Calculated properties

Crystal; Symmetry; Functional; Remark; ΔEf [eV/atom]
RbMgAuTe2; I-4m2; TM; -; -0.72
BaInAlF6; P312; DFT-PBEsol; -; -3.12
TiWPt2Al4; Pmm2; DFT-r2SCAN; -; -0.52
trilithium vanadate (Li3VO4); I4/mmm; DFT-HSE06; -; -2.24
SnMo2S8; C2/m; DFT (LDA); doubtful: it includes the strain energy of another functional's geometry; -0.43
Mo4NiGaS8; F-43m; DFT-HSE06; doubtful: it includes the strain energy of another functional's geometry; -0.81
AgNaIn2Te4; I-42m; vdW-DF-cx; doubtful: it includes the strain energy of another functional's geometry; -0.32
BaAgGa3; I4mm; PET-OMat-S (machine-learned potential); -; -0.37
RbAgSiCl6; P312; SevenNet-0+D3(BJ) (machine-learned potential); -; -1.24
Ni2AuCuIn2; P3m1; MACE-MPA-0 (machine-learned potential); -; -0.03
AgFe2GaTe4; Aem2; PET-OMat-S (machine-learned potential); not the ground state; 0.02
CoPd2Ni4; R3m; DFT-PBEsol; -; 0.09
CsKLaBiSe4; P2/m; PET-OMat-S+D3(BJ) (machine-learned potential); -; -1.30
PtZn2Ga; P63/mmc; DFT-r2SCAN; -; -0.46
Ge2SnSiP4; I-4; DFT-PBEsol; doubtful: it relaxed to a cell whose proportions differ from the given one's by over 8%; 0.11
MgAu2In; Fm-3m; DFT-r2SCAN; -; -0.41